Simulation summary

amorphous In-Ga-Zn oxide (In:Ga:Zn = 3:1:1), In atom (bonded to 6 O at 2.07 to 2.35 Å) (the lower in coupling of 2 such), defect-free, quenched sample 7
functional: HSE06 on r2SCAN geometries
remark: such values missed their lab check, which had only other elements; a learned potential made the glass
quadrupole coupling constant C_Q of ¹¹⁵In: -159 MHz

indium gallium oxide (amorphous, 3 In per 1 Ga), In atom (bonded to 5 O; 2.56 Å from the defect) at interstitial H (charge +1; as a hydroxyl; nearest metals In at 2.6 Å, Ga at 2.6 Å, Ga at 2.7 Å, In at 2.9 Å and In at 2.9 Å)
functional: DFT (r2SCAN)
remark: such values missed their lab check, which had only other elements; a learned potential made the glass
quadrupole coupling constant C_Q of ¹¹⁵In: 179 MHz
EFG tensor asymmetry: 0.37

amorphous In2O3, In atom (bonded to 6 O; 2.68 Å from the defect) at interstitial H (charge +1; as a hydroxyl; nearest metals In at 2.6 Å, In at 2.6 Å, In at 2.6 Å, In at 2.7 Å and In at 2.8 Å)
functional: DFT (r2SCAN)
remark: such values missed their lab check, which had only other elements; a learned potential made the glass
quadrupole coupling constant C_Q of ¹¹⁵In: -255 MHz
EFG tensor asymmetry: 0.63

indium zinc oxide (amorphous, 1 In per 1 Zn), In atom (bonded to 6 O at 2.10 to 2.35 Å), defect-free, quenched sample 5
functional: HSE06 on r2SCAN geometries
remark: such values missed their lab check, which had only other elements; a learned potential made the glass
quadrupole coupling constant C_Q of ¹¹⁵In: 161 MHz

indium zinc oxide (amorphous, 1 In per 2 Zn), In atom (bonded to 5 O; to 4 O without the defect; 2.98 Å from the defect) at an O vacancy holding one H (charge +1; as H on metal; the missing O was bonded to 1 In and 3 Zn; nearest metals Zn at 1.9 Å, Zn at 1.9 Å, In at 2.4 Å, Zn at 2.8 Å and In at 3.0 Å)
functional: LAK on r2SCAN geometries
remark: such values missed their lab check, which had only other elements; a learned potential made the glass; includes a lasting rearrangement of the glass
quadrupole coupling constant C_Q of ¹¹⁵In: -282 MHz

a-InGaZnO (In:Ga:Zn = 2:1:2), In atom (bonded to 6 O; 3.71 Å from the defect) at interstitial H (charge -1; as a hydroxyl; nearest metals In at 2.7 Å, Zn at 2.7 Å, Zn at 2.7 Å, Ga at 2.9 Å and Zn at 3.0 Å)
functional: HSE06 on r2SCAN geometries
remark: such values missed their lab check, which had only other elements; a learned potential made the glass; metals trap two of the electrons, and in HSE06 such forms are almost never as stable as charge +1; includes a lasting rearrangement of the glass
quadrupole coupling constant C_Q of ¹¹⁵In: 166 MHz

indium gallium oxide (amorphous, 1 In per 5 Ga), In atom (bonded to 6 O; 3.99 Å from the defect) at an O vacancy holding one H (charge +1; as H on metal; the missing O was bonded to 1 In and 2 Ga; nearest metals Ga at 1.6 Å, Ga at 2.0 Å, In at 2.5 Å, Ga at 3.3 Å and Ga at 3.6 Å)
functional: LAK on r2SCAN geometries
remark: such values missed their lab check, which had only other elements; a learned potential made the glass; the sign means little, as η is near 1
quadrupole coupling constant C_Q of ¹¹⁵In: 186 MHz

amorphous In-Zn oxide (In:Zn = 5:1), In atom (bonded to 5 O at 2.04 to 2.23 Å) (the higher in coupling of 2 such), defect-free, quenched sample 5
functional: HSE06 on r2SCAN geometries
remark: such values missed their lab check, which had only other elements; a learned potential made the glass
quadrupole coupling constant C_Q of ¹¹⁵In: 139 MHz

indium gallium oxide (amorphous, 2 In per 1 Ga), In atom (bonded to 5 O at 2.03 to 2.31 Å), defect-free, quenched sample 6
functional: HSE06 on r2SCAN geometries
remark: such values missed their lab check, which had only other elements; a learned potential made the glass
quadrupole coupling constant C_Q of ¹¹⁵In: -324 MHz

amorphous In-Ga oxide (In:Ga = 1:2), In atom (with a share of the trapped electrons; neighbours O at 2.19, 2.21, 2.26, 2.29 and 2.44 Å; nearest metal Ga at 2.58 Å; 2.74 Å from the defect) at interstitial H (charge -1; as a hydroxyl; nearest metals Ga at 2.4 Å, In at 2.7 Å, Ga at 2.8 Å, Ga at 3.1 Å and Ga at 3.2 Å)
functional: LAK on r2SCAN geometries
remark: such values missed their lab check, which had only other elements; a learned potential made the glass; metals trap two of the electrons, and in HSE06 such forms are almost never as stable as charge +1; includes a lasting rearrangement of the glass
quadrupole coupling constant C_Q of ¹¹⁵In: -190 MHz
EFG tensor asymmetry: 0.74

a-InGaZnO (In:Ga:Zn = 4:1:1), In atom (bonded to 5 O; to 4 O without the defect; 3.72 Å from the defect) at an O vacancy (charge +2; the missing O was bonded to 2 In and 1 Ga; nearest metals In at 2.0 Å, Ga at 2.1 Å, In at 2.7 Å, Zn at 3.1 Å and Ga at 3.1 Å)
functional: DFT (r2SCAN)
remark: such values missed their lab check, which had only other elements; a learned potential made the glass
quadrupole coupling constant C_Q of ¹¹⁵In: -239 MHz
EFG tensor asymmetry: 0.84

a-InGaZnO (In:Ga:Zn = 3:2:1), In atom (neighbours O at 2.07, 2.12, 2.23, 2.39 and 2.39 Å; H at 1.77 Å; nearest metal In at 3.12 Å; 1.77 Å from the defect) at an O vacancy holding two H (charge 0; as two H on metals; the missing O was bonded to 3 In and 1 Ga; nearest metals In at 2.1 Å, Ga at 2.2 Å, In at 2.4 Å, In at 2.4 Å and Ga at 3.7 Å)
functional: HSE06 on r2SCAN geometries
remark: such values missed their lab check, which had only other elements; a learned potential made the glass
quadrupole coupling constant C_Q of ¹¹⁵In: 422 MHz
EFG tensor asymmetry: 0.80